Calculated properties

| crystal | system | method | minimum Li–S separation [angstrom] | deformation energy of the sheet [eV] |
|---|---|---|---|---|
| one Li atom on substrate-free monolayer 1H-MoS₂ with an isolated O_S point defect in the top S sublayer | transition-state structure for through-plane migration across the sheet | r2SCAN+rVV10 | 2.28 | 3.08 |